Simulation summary

Formula; Theory; Remark; Result
c-CCHCH2CH2CHCH/Co(0001); RPBE//rev-vdW-DF2; the same calculation in rev-vdW-DF2 missed its lab check; formation energy (reference species: CH4(g), H2(g)) 7.90 eV
atomic B adsorbed on Rh(211); r2SCAN+rVV10//rev-vdW-DF2; "the same calculation in rev-vdW-DF2 missed its lab check; the slab's lower magnetic state isn't used"; formation energy (reference species: BH3(g), H2(g)) -2.36 eV